Calculated properties

compound; system; functional; remark; result
polar orthorhombic (Pca21) HfO2 with Ba on 6.25% of the cation sites and Ta on 12.5% of the cation sites; stress-free, one quasi-random Hf26Ta4Ba2O64 cell; DFT (LDA); not checked against measurements; "cell parameter a 5.215 Å; lattice constant b 5.020 Å; lattice parameter c 5.021 Å"
perovskite BaTiO3 with 2 K for Ba and 2 Ta for Ti in 8 formula units; one quasi-random cell, stress-free, space group Cm, pseudocubic axes a ≤ b ≤ c; DFT (LDA); not checked against measurements; "lattice parameter along the a axis 3.950 Å; lattice parameter b 3.950 Å; c 3.976 Å; formula-unit volume 62.05 Å3; average cation–anion–cation bond angle between linked octahedra 174.2 deg; largest departure of a unit-cell angle from 90° 0.1 deg"
h-BN-like bulk AlN (layers kept flat) with 12.5% of the cations replaced by Mg and 4.17% of the N atoms removed for charge compensation; zero stress, one Al42Mg6N46 special quasirandom structure (SQS); DFT-r2SCAN; not checked against measurements; "cell parameter a 3.337 Å; lattice parameter c 4.156 Å"
layered hexagonal (held flat) AlN with Ga on 4.17% of the cation sites and La on 4.17% of the cation sites; stress-free, one quasi-random Al44Ga2La2N48 cell; DFT (LDA); not checked against measurements; "cell parameter a 3.318 Å; lattice parameter c 4.214 Å"
polar orthorhombic (Pca21) HfO2 with Ho on 18.8% of the cation sites and compensating vacancies on 4.69% of the O sites; zero stress, one Hf26Ho6O61 special quasirandom structure (SQS); DFT-HSE06; "not checked against measurements; the polar phase is strongly distorted"; "cell parameter a 5.224 Å; lattice constant b 5.111 Å; lattice parameter c 5.135 Å"
zinc blende AlN with Ca on 4.17% of the cation sites and Ge on 4.17% of the cation sites; stress-free, one quasi-random Al44Ca2Ge2N48 cell; r2SCAN+rVV10; not checked against measurements; cell parameter a 4.403 Å
cubic rocksalt (B1) AlN with 4.17% antimony substitution on the cation sublattice; zero stress, one Al46Sb2N48 special quasirandom structure (SQS); r2SCAN+rVV10; not checked against measurements; cell parameter a 4.092 Å
rock salt ZnO with Sn on 4.17% of the cation sites and compensating vacancies on 4.17% of the cation sites; stress-free, one quasi-random Zn44Sn2O48 cell; r2SCAN+rVV10; not checked against measurements; cell parameter a 4.267 Å